Simulation summary

Within HSE06, substitutional vanadium in c-elemental silicon (0 charge state, electron spin 1/2, approximately tetragonal (D_2d) center) (remark: the ground state is unsure; sensitive to the k-mesh) is found to have a total net spin on silicon atoms of -0.68 electrons and a total net spin on vanadium atoms of 1.68 electrons.